Computed values

In2SnTeO8 (Cmmm), at 600 K | r2SCAN | frequency below which heat is carried (50%) 81 cm-1 | frequency below which heat is carried (90%) 213 cm-1
orthorhombic Rb2Pd3S4 (Fddd, no. 70), 300 K | r2SCAN | frequency below which heat is carried (50%) 88 cm-1 | frequency below which heat is carried (90%) 159 cm-1
Zn2Sn2As3P (C2), at 300 K | r²SCAN+rVV10 | frequency below which heat is carried (50%) 39 cm-1 | frequency below which heat is carried (90%) 89 cm-1
monoclinic Ca5Si2N6 (C2/c, no. 15), 300 K | r2SCAN | frequency below which heat is carried (50%) 103 cm-1 | frequency below which heat is carried (90%) 378 cm-1
tetragonal Sr3Ga2O6 (I4/mmm, no. 139), 300 K | r2SCAN | frequency below which heat is carried (50%) 79 cm-1 | frequency below which heat is carried (90%) 303 cm-1
monoclinic copper(II) fluoride, 300 K | r2SCAN | frequency below which heat is carried (50%) 83 cm-1 | frequency below which heat is carried (90%) 268 cm-1
orthorhombic aluminum tetraoxycarbide (Cmc21, no. 36), 300 K | r2SCAN | frequency below which heat is carried (50%) 101 cm-1 | frequency below which heat is carried (90%) 243 cm-1
rhombohedral Rb4La3YS8 (R-3m, no. 166), 600 K | r²SCAN+rVV10 | frequency below which heat is carried (50%) 41 cm-1 | frequency below which heat is carried (90%) 95 cm-1